Within PET-OMAD-S (machine-learned potential), a (101)-oriented surface of C16 Zr₂Ni in No. 140 (4.1 Å thick) is found to have a surface energy of 1.78 J/m2.

A (0001)-oriented surface of hexagonal sodium bismuthide in No. 194 (4.8 Å thick) was studied in PBEsol, where its surface energy equals 0.28 J/m2.

Within PBEsol, a (110)-oriented surface of L10 IrV in No. 123 (7.7 Å thick) is found to have a surface energy of 3.39 J/m2.

As measured, the (110) surface of InP (F-43m) has a surface energy of 0.86 J/m² (single crystal, (110) face, indentation bend fracture). A (110)-oriented surface of zincblende indium phosphide in No. 216 (12.5 Å thick) was studied in PET-OMAD-S (machine-learned potential), where its surface energy equals 0.69 J/m2.

A (100)-oriented surface of FeB-type hafnium monosilicide (13.8 Å thick) was studied in RPBE (remark: doubtful: it includes the strain energy of another functional's geometry), where its surface energy equals 2.40 J/m2.

The (010) surface of PbGeSSe in Pmn21 (11.5 Å film) was studied in LDA (remark: doubtful: it includes the strain energy of another functional's geometry), where its surface energy equals 0.22 J/m2.

Within LDA, the (010) surface of Os2P2NCl in Pc (16.8 Å film) is found to have a surface energy of 0.61 J/m2.

Experimentally, W (Im-3m) has a mean surface energy of 2.8 J/m² (solid-vapor surface). Within PET-MAD-S 1.6 (machine-learned potential), a (111)-oriented surface of cubic tungsten (W) in No. 223 (8.4 Å thick) is found to have a surface energy of 3.86 J/m2.

Within r2SCAN+rVV10, a (100)-oriented surface of orthorhombic TiVW₂N₂ (titanium vanadium tungsten nitride) in No. 44 (8.4 Å thick) (remark: doubtful: it includes the strain energy of another functional's geometry) is found to have a surface energy of 2.40 J/m2.

Within PBE, a (100)-oriented surface of tetragonal thallium gallium diselenide (TlGaSe₂) in No. 140 (3.9 Å thick) (remark: doubtful: it includes the strain energy of another functional's geometry) is found to have a surface energy of 0.13 J/m2.

Within PBEsol, the (11-20) surface of TaNbC2 in P-6m2 (7.4 Å film) is found to have a surface energy of 2.53 J/m2.

Within PBE, a (101)-oriented surface of tetragonal bismuth oxyselenide (Bi₂O₂Se) in No. 139 (11.2 Å thick) is found to have a surface energy of 0.34 J/m2.

Within PBEsol, the (100) surface of PdNiGe2 in Pmn21 (5.3 Å film) is found to have a surface energy of 1.41 J/m2.

A (010)-oriented surface of monoclinic ZrTaN₂ (zirconium tantalum nitride) in No. 12 (7.6 Å thick) was studied in PBEsol, where its surface energy equals 2.67 J/m2.

Within PBEsol, a (100)-oriented surface of R-niobium pentoxide (6.4 Å thick) is found to have a surface energy of 0.75 J/m2.

The (100) surface of HInO2 in Pmn21 (16.7 Å film) was studied in r2SCAN+rVV10, where its surface energy equals 1.58 J/m2.